Simulation summary

Compound	Space group	Case	Functional	Remark	Result
Sr2Cu3Al6	P-62m	-	HSEsol+SOC	doubtful	density of states within about 0.4 eV of the Fermi energy 0.323 states/eV per atom
TiBr₂I	Ama2, #40	neutral titanium antisite on the iodine site, simulation box of 32 atoms	rVV10	-	density of states within about 0.4 eV of the Fermi energy 0.766 states/eV per atom; spin polarization near the Fermi level 25.56 %; largest atomic spin magnetic moment 0.465 μB
TiCo₂Cu	P4/mmm, #123	-	r2SCAN+rVV10	doubtful	density of states within about 0.4 eV of the Fermi energy 0.470 states/eV per atom; spin polarization near the Fermi level -63.65 %; largest atomic spin magnetic moment 0.871 μB
SrPtSb	P6̄m2, #187	-	DFT-LDA	doubtful	density of states within about 0.4 eV of the Fermi energy 0.482 states/eV per atom
FeCoSn₂	P4/mmm, #123	-	WC	-	density of states within about 0.4 eV of the Fermi energy 0.801 states/eV per atom; spin polarization near the Fermi level -6.40 %; largest atomic spin magnetic moment 1.117 μB; MAE (positive for easy axis) 0.020 meV atom⁻¹; magnetocrystalline anisotropy constant K (K > 0 for an easy axis) 0.220 MJ/m³; orbital contribution to the magnetic moment of the most magnetic element 0.052 μB
KTlTe5	Cm	neutral K vacancy, 28-atom cell	TM	-	density of states within about 0.4 eV of the Fermi energy 0.388 states/eV per atom
LaIr4Zn8	C2/m	In substituting for Zn (next to 4 Ir and 6 Zn), 1 in 16	DFT (PBEsol)	-	density of states within about 0.4 eV of the Fermi energy 0.445 states/eV per atom
CrMo₂CN₂	P6̄m2, #187	-	r2SCAN meta-GGA	-	density of states within about 0.4 eV of the Fermi energy 0.589 states/eV per atom
rock-salt ScS	Fm-3m	Sn substituting for Sc, 1 in 16	r2SCAN+SOC	-	density of states within about 0.4 eV of the Fermi energy 0.494 states/eV per atom
Hf₂WIrO₈	Cmm2, #35	-	AM05	-	density of states within about 0.4 eV of the Fermi energy 0.196 states/eV per atom
RhCo4	P-6m2	Fe substituting for Co (site 1 of 5), 12.5% Fe	DFT (PBEsol)	-	density of states within about 0.4 eV of the Fermi energy 1.240 states/eV per atom; spin polarization near the Fermi level -25.01 %; total magnetization of the cell 14.98 μB; largest atomic spin magnetic moment 2.456 μB
L12-ordered Fe₃Pt	-	gold-on-platinum substitution, site fraction 1/8	HSE06 hybrid DFT	doubtful: the cells may be in different spin or electronic states, so their differences needn't come from the stated change	density of states within about 0.4 eV of the Fermi energy 0.304 states/eV per atom; spin polarization near the Fermi level -40.90 %; total magnetization of the cell 77.41 μB; largest atomic spin magnetic moment 3.267 μB